First-principles data

crystal; space group; functional; result
Ag2InSb; Pmm2, orthorhombic; DFT (LDA); avg. distance from In to its 12 NNs 3.098 angstrom
Al3InZn; P-1, triclinic; DFT (PBEsol); avg. distance from In to its 12 NNs 2.998 angstrom
Al10InMg; C2/m, monoclinic; DFT (PBE); "avg. distance from In to its 12 NNs 2.970 angstrom; avg. distance from Mg to its 12 NNs 2.958 angstrom"